| crystal | space group | case | functional | difference between the largest and the smallest expansion along the cell's axes, from 300 K to 1600 K, in dynamics under a potential corrected by DFT [10⁻⁶/K] |
|---|---|---|---|---|
| ScNi2Si2 | I4/mmm, tetragonal | temperature: 1600 | PET-MAD corrected by r2SCAN | 24.6 |